Simulation summary

crystal	case	theory	remark	result
GaN	calcium-phosphorus pair (Ca_Ga–P_N), net magnetization 1 μB (q = +2), 0 μB (q = +1), metastable geometry for q = +1	r2SCAN	it has rearranged away from the named sites; one charge is never the lowest (negative U); such barriers missed their lab check, and real ones can be far lower	ΔEb for electron capture, q = +2 (classical, from potential energy curves along the configuration coordinate) 0.78 eV; Marcus barrier for electron capture in charge state +2 0.91 eV; classical activation energy for hole capture at charge +1, from the CC diagram 0.03 eV; Marcus barrier height for hole trapping at the defect with charge +1 0.04 eV
pre-reactive complex for gas-phase ligand exchange between WH(CH₃)₅ and AlH₃ to form WH₂(CH₃)₄ and AlH₂(CH₃)	singlet state	ωB97X-D3(BJ)	-	W-C bond length (bond that breaks during the reaction) 2.21 angstrom; Mayer bond order of the reaction's scissile W–C bond 1.02; Al-H bond length (bond that breaks during the reaction) 1.71 angstrom; Mayer bond order of the reaction's scissile Al–H bond 0.40; separation of the tungsten and hydrogen atoms between which the reaction forms a bond 1.83 angstrom; W-H Mayer bond order (bond formed by the reaction) 0.52
aqueous conversion of [Hf(C4H3O6)(H2O)5]⁺ (dodecahedral, singlet, ligand bound by 1 alcohol O and 2 carboxyl O, protonated at alcohol O) to [Hf(C4H3O6)(H2O)4]⁺ (capped octahedral, singlet, ligand bound by 1 alcohol O and 2 carboxyl O, protonated at alcohol O)	balanced by liquid water; ligand, in any protonation state: L-tartrate	PBE0-D3(BJ)/SMD//B3LYP-D4 with no outer waters	not checked against measurements	standard free energy change ΔG° at 25 °C -3.0 kJ/mol
amorphous In-Ga-Zn oxide (In:Ga:Zn = 2:1:1)	Ga atom (bonded to 5 O; 3.05 Å from the defect) at two interstitial H from a split H2 (charge 0; as one H on metal and a hydroxyl; the metals nearest to either H are In at 1.7 Å, Zn at 2.5 Å, Ga at 2.6 Å, In at 2.6 Å and Ga at 3.0 Å)	r2SCAN	such values missed their lab check; a learned potential made the glass; the structure isn't a minimum in HSE06	NQCC C_Q for Ga-71 -16.5 MHz; η (EFG) 0.65